First-principles data

At the HSE06 hybrid DFT level, polar orthorhombic (Pca21) HfO2 with La on 6.25% of the cation sites and V on 6.25% of the cation sites (stress-free, one quasi-random Hf28La2V2O64 cell, single domain, axis 1 the long one and 3 along the polarization as counted from fluorite) (remark: not checked against measurements) shows an elastic constant C44 of 72 GPa, an elastic constant C55 of 41 GPa and an elastic constant C66 of 71 GPa. At the DFT-LDA level, polar orthorhombic (Pca21) HfO2 with Y on 3.12% of the cation sites and P on 3.12% of the cation sites (stress-free, one quasi-random Hf30YPO64 cell, single domain, axis 1 the long one and 3 along the polarization as counted from fluorite) (remark: not checked against measurements) shows an elastic constant C44 of 89 GPa, an elastic constant C55 of 89 GPa and an elastic constant C66 of 127 GPa. At the DFT-LDA level, the polar Pca2₁ phase of ZrO2 with 6.25 cat.% Nd and compensating vacancies on 1.56% of O sites ((001) film at -2% biaxial strain, one quasi-random Zr30Nd2O63 cell, single domain, axis 1 the long one and 3 along the polarization as counted from fluorite) (remark: not checked against measurements) shows an elastic constant C44 of 82 GPa, an elastic constant C55 of 86 GPa and an elastic constant C66 of 125 GPa. At the r2SCAN meta-GGA level, the polar Pca2₁ phase of ZrO2 with 12.5 cat.% Tb and compensating vacancies on 3.12% of O sites (stress-free, one quasi-random Zr28Tb4O62 cell, single domain, axis 1 the long one and 3 along the polarization as counted from fluorite) (remark: not checked against measurements; a more distorted form of the stress-free polar phase is lower) shows an elastic constant C44 of 69 GPa, an elastic constant C55 of 63 GPa and an elastic constant C66 of 95 GPa. At the DFT (PBEsol) level, polar orthorhombic (Pca21) HfO2 with Al on 6.25% of the cation sites and H on 3.12% of the anion sites (stress-free, one quasi-random Hf30Al2O62H2 cell, single domain, axis 1 the long one and 3 along the polarization as counted from fluorite) (remark: not checked against measurements) shows an elastic constant C44 of 90 GPa, an elastic constant C55 of 77 GPa and an elastic constant C66 of 120 GPa. According to r²SCAN+rVV10, the polar orthorhombic Pca2_1 phase of HfO2 with 12.5% of its cations replaced by La plane by plane in adjacent planes normal to its a axis and 3.12% of its O sites vacant for charge compensation (stress-free, Hf28La4O62 cell, single domain, axis 1 the long one and 3 along the polarization as counted from fluorite) (remark: not checked against measurements) has an elastic constant C44 of 77 GPa, an elastic constant C55 of 75 GPa and an elastic constant C66 of 98 GPa. According to r²SCAN+rVV10, polar orthorhombic (Pca21) HfO2 with Y on 12.5% of the cation sites and W on 6.25% of the cation sites (stress-free, one quasi-random Hf26Y4W2O64 cell, single domain, axis 1 the long one and 3 along the polarization as counted from fluorite) (remark: not checked against measurements) has an elastic constant C44 of 89 GPa, an elastic constant C55 of 82 GPa and an elastic constant C66 of 118 GPa.